Simulation summary

Crystal & Symmetry & Case & Theory & Density of states within about 0.4 eV of the Fermi energy [states/eV per atom] \\
\hline
CuGe$_{3}$As$_{4}$ & Pmn2$_{1}$ & P substituting for As (site 1 of 3), sublattice concentration 1/16 & HSE06 & 0.148 \\